DFT results

Crystal; Symmetry; Case; Method; Remark; ΔΦ relative to the clean surface [eV]
Cu; Fm-3m; solute Au on the (111) surface, unreconstructed, with the B step (close-packed, with a triangular microfacet), on the vicinal (332) surface with terraces 11.7 Å wide, one Au per 7.6 Å of step, with Au as an adatom on the terrace, in an fcc hollow; PBEsol; converged only to about 0.04 eV; -0.11
Ir; Fm-3m; solute Si on the (111) surface, unreconstructed, with the B step (close-packed, with a triangular microfacet), on the vicinal (332) surface with terraces 12.5 Å wide, one Si per 8.1 Å of step, with Si in place of a top-layer Ir atom at the step's foot; PBEsol; "the guest largely left this site as it relaxed; converged only to about 0.04 eV"; -0.03